First-principles data

TaMo2B2 (P4/mbm, no. 127), r2SCAN-optimized geometry by r2SCAN+SOC => average Fermi velocity 5.30 ×10⁵ m/s
Mo3Te4 (R-3, no. 148), r2SCAN-optimized geometry by PBEsol => average Fermi velocity 2.06 ×10⁵ m/s
ScPt2Sn (Fm-3m, no. 225), r2SCAN-optimized geometry by PBEsol (remark: the lattice has imaginary phonons at 295 K in one or more functionals) => average Fermi velocity 6.81 ×10⁵ m/s
Rh2Si (Pnma), r2SCAN structure, axes b < a < c by LAK => average Fermi velocity 2.82 ×10⁵ m/s
Mg (I4/mmm, no. 139), r2SCAN-optimized geometry by HSE06 (remark: in the main functional it relaxed into a higher symmetry; the lattice has imaginary phonons at 295 K in one or more functionals) => average Fermi velocity 14.3 ×10⁵ m/s
Zr2Ni12P7 (P-6, no. 174), r2SCAN-optimized geometry by PBEsol => average Fermi velocity 1.79 ×10⁵ m/s
NbNiGe (Pnma, no. 62), crystal structure from r2SCAN, cell edges b, a, c in order of increasing length by r²SCAN => average Fermi velocity 2.76 ×10⁵ m/s
Rh2MoO6 (P42/mnm), r2SCAN structure by PBEsol (remark: it has a gap, or nearly one, in some functional, so may be no metal) => average Fermi velocity 1.55 ×10⁵ m/s
Sn4As3 (R-3m, no. 166), r2SCAN-optimized geometry by PBEsol (remark: without dispersion, so weakly bound layers or chains may lie too far apart) => average Fermi velocity 9.35 ×10⁵ m/s
La3AlC (Pm-3m), r2SCAN structure by HSE06 => average Fermi velocity 3.37 ×10⁵ m/s
CaCdPb (P-62m), r2SCAN structure by LAK => average Fermi velocity 4.71 ×10⁵ m/s
NaCl-type SnAs, r2SCAN-optimized geometry by r2SCAN+SOC => average Fermi velocity 15.1 ×10⁵ m/s
Ti2InC (P63/mmc, no. 194), r2SCAN-optimized geometry by HSE06 => average Fermi velocity 6.63 ×10⁵ m/s
SrPd2P2 (I4/mmm), r2SCAN structure by LAK => average Fermi velocity 6.88 ×10⁵ m/s
HfRuGe (P-62m), r2SCAN structure by LAK => average Fermi velocity 5.50 ×10⁵ m/s
Ba3Cd2Sb4 (C2/m, no. 12), r2SCAN-relaxed structure, b < c < a by PBEsol (remark: without dispersion, so weakly bound layers or chains may lie too far apart) => average Fermi velocity 4.45 ×10⁵ m/s
Mo5SiB2 (T2), r2SCAN-optimized geometry by r²SCAN => average Fermi velocity 4.68 ×10⁵ m/s
CsCl-type CaCd, r2SCAN-optimized geometry by r2SCAN+SOC => average Fermi velocity 8.89 ×10⁵ m/s
Lu4Rh7Ge6 (Im-3m, no. 229), r2SCAN-optimized geometry by r²SCAN => average Fermi velocity 3.75 ×10⁵ m/s
Rh2Ga9 (P21/c, no. 14), crystal structure from r2SCAN, cell edges b, a, c in order of increasing length by LAK => average Fermi velocity 6.19 ×10⁵ m/s
Ru7B3 (P63mc, no. 186), r2SCAN-optimized geometry by HSE06 => average Fermi velocity 2.71 ×10⁵ m/s
CrB-type VB, geometry optimized at the r²SCAN level, axis convention c < a < b by HSE06 => average Fermi velocity 5.67 ×10⁵ m/s
L12 ScIr3 (Pm-3m, no. 221), r2SCAN-optimized geometry by PBEsol => average Fermi velocity 5.25 ×10⁵ m/s
CsHgBr3 (Pm-3m, no. 221), r2SCAN-optimized geometry by r2SCAN+SOC (remark: without dispersion, so weakly bound layers or chains may lie too far apart) => average Fermi velocity 4.97 ×10⁵ m/s